First-principles data

With PBEsol, we obtain for an atomically thin sheet of TaWS2Se2 (remark: doubtful) a work function of 5.74 eV.
With PBEsol, we obtain for a sheet of SnSeTe (on the lattice of MoSeTe) (remark: doubtful) a work function of 5.90 eV.
With PBE, we obtain for an atomically thin sheet of ZrSnSe4 (+1.5% biaxial strain in its plane) a work function of 5.99 eV.
With PBE, we obtain for an atomically thin sheet of NbMoS4 (+1% biaxial strain in its plane) a work function of 6.03 eV.
With PBEsol, we obtain for a sheet of LuLaTe6 (-1.2% biaxial strain in its plane) (remark: doubtful) a work function of 4.73 eV.
Calculations on a sheet of VSn2S6 with PBE yield a work function of 6.02 eV.
With PBE, we obtain for an atomically thin sheet of NbW2S6 (-2.4% uniaxial strain along a shortest lattice vector) a work function of 5.79 eV.
With PBEsol, we obtain for a sheet of LaYTe6 (+3% biaxial strain in its plane) a work function of 5.23 eV.
Calculations on an atomically thin sheet of MnGaAlS4 (+4.5% uniaxial strain in its plane, at right angles to a shortest lattice vector) with PBEsol (remark: doubtful) yield a work function of 3.82 eV.
Calculations on an atomically thin sheet of HfZrTaSe6 with LDA yield a work function of 5.22 eV.
With PBE, we obtain for an atomically thin sheet of WNBr (remark: doubtful) a work function of 5.19 eV.
Calculations on a sheet of MnBiAlTe4 with RPBE (remark: doubtful) yield a work function of 4.89 eV.
Calculations on a sheet of NbZrS2Te2 (-1.2% biaxial strain in its plane) with LDA yield a work function of 4.96 eV.
Calculations on a sheet of Ga2Se2Te (on the lattice of Sb2Se2Te) with r²SCAN (remark: doubtful) yield a work function of 5.67 eV.
With r²SCAN, we obtain for an atomically thin sheet of TaWSe4 (+4.8% uniaxial strain along a shortest lattice vector, other dimensions held) a work function of 5.52 eV.
With LDA, we obtain for an atomically thin sheet of Ta2PdS6 (+1.6% biaxial strain in its plane) a work function of 5.75 eV.